1. CuAl4 [R-3m]: DFT-r2SCAN (remark: without LO-TO splitting) highest zone-center phonon frequency 325 cm-1
2. Ca2Rh2Hg [Immm]: HISS (remark: without LO-TO splitting) highest zone-center phonon frequency 217 cm-1
3. Si5C3 [R3m]: PET-OMAD-S (machine-learned potential) (remark: without LO-TO splitting) highest zone-center phonon frequency 864 cm-1
4. Nb3TiMo4 [P4/mmm]: PET-OMat-S (machine-learned potential) (remark: without LO-TO splitting) highest zone-center phonon frequency 265 cm-1
5. Ba5Se4Te [Immm]: DFT-r2SCAN (remark: without LO-TO splitting) highest zone-center phonon frequency 149 cm-1
6. YAgOSe [R-3m]: DFT-PBEsol (remark: without LO-TO splitting) highest zone-center phonon frequency 475 cm-1
7. NiPt4Al5 [P4/mmm]: PET-OMat-S (machine-learned potential) (remark: without LO-TO splitting) highest zone-center phonon frequency 357 cm-1
8. Na2YBiTe4 [P2/m], +2% biaxial strain in the (100) plane, other dimensions held: DFT-PBEsol (remark: without LO-TO splitting) highest zone-center phonon frequency 165 cm-1
9. Hg2Zn3S2Te3 [R3m], +4.5% shear strain between [1-100] and [11-20]: DFT-PBEsol (remark: doubtful: differences from other cells or methods may come from unequal k-meshes, smearings or other settings; without LO-TO splitting) highest zone-center phonon frequency 308 cm-1
10. Cu2Zn3O5 [R3m]: DFT-r2SCAN (remark: without LO-TO splitting) highest zone-center phonon frequency 518 cm-1
11. α-AuTi3 [Pm-3m]: HISS (remark: without LO-TO splitting) highest zone-center phonon frequency 255 cm-1
12. Zr2MoCu [P4/mmm], on the lattice of Zr2MoAu: DFT-PBEsol (remark: doubtful; without LO-TO splitting) highest zone-center phonon frequency 208 cm-1
13. MgTaCo2 [P4/mmm], +1.6% biaxial strain in the (001) plane: DFT-r2SCAN (remark: without LO-TO splitting) highest zone-center phonon frequency 300 cm-1
14. PtAu5 [Cmmm], -1.2% biaxial strain in the (100) plane: EAM (force field) (remark: without LO-TO splitting) highest zone-center phonon frequency 219 cm-1
15. AuZrAsO5 [C2/c]: DFT-HSE06 (remark: without LO-TO splitting) highest zone-center phonon frequency 937 cm-1
16. Cu2ZnGeTe4 [I-4], -2% uniaxial strain along [100]: DFT-r2SCAN (remark: without LO-TO splitting) highest zone-center phonon frequency 216 cm-1
17. Mg7ZnGe4 [P-43m]: DFT-r2SCAN (remark: without LO-TO splitting) highest zone-center phonon frequency 336 cm-1
18. SnGeAs2 [I-42d]: DFT-PBEsol (remark: without LO-TO splitting) highest zone-center phonon frequency 248 cm-1
19. RhPt3Zn4 [P4/mmm], +3% shear strain between [100] and [001]: DFT-r2SCAN (remark: without LO-TO splitting) highest zone-center phonon frequency 236 cm-1
20. Hf2WPd [P4/mmm], +3% uniaxial strain along [110]: DFT-HSE06 (remark: without LO-TO splitting) highest zone-center phonon frequency 167 cm-1
21. Ba2Zn4AlGaPb2 [Amm2]: DFT-PBEsol (remark: without LO-TO splitting) highest zone-center phonon frequency 245 cm-1
22. ZrRhPdAu [Pmmm], +0.8% uniaxial strain along [010]: DFT-r2SCAN (remark: without LO-TO splitting) highest zone-center phonon frequency 193 cm-1
23. AlB2N3 [P3m1]: DFT-r2SCAN (remark: without LO-TO splitting) highest zone-center phonon frequency 1176 cm-1
24. BeZnS2 [P-4m2]: DFT-PBEsol (remark: without LO-TO splitting) highest zone-center phonon frequency 568 cm-1
25. ZrTi2SnS8 [P2/m], -0.75% biaxial strain in the (001) plane: r2SCAN+D3(BJ) (remark: without LO-TO splitting) highest zone-center phonon frequency 387 cm-1
26. Hf3SSe4Te [P3m1]: HSE06+D3(BJ) (remark: without LO-TO splitting) highest zone-center phonon frequency 313 cm-1
27. HfNi5 [Cmmm]: MACE-MPA-0 (machine-learned potential) (remark: without LO-TO splitting) highest zone-center phonon frequency 224 cm-1
28. InGa3As3N [Pm], +3.6% uniaxial strain along [001]: DFT-r2SCAN (remark: without LO-TO splitting) highest zone-center phonon frequency 549 cm-1
29. Hf4N [Pm-3m]: DFT-r2SCAN (remark: without LO-TO splitting) highest zone-center phonon frequency 480 cm-1
30. Cd4SnGeO8 [C2/m], +0.5% biaxial strain in the (010) plane: DFT-PBEsol (remark: without LO-TO splitting) highest zone-center phonon frequency 610 cm-1
31. Ba2AgO3 [Immm]: DFT-HSE06 (remark: without LO-TO splitting) highest zone-center phonon frequency 484 cm-1
32. SrMnCoP2 [I-4m2]: PET-OMat-S (machine-learned potential) (remark: without LO-TO splitting) highest zone-center phonon frequency 408 cm-1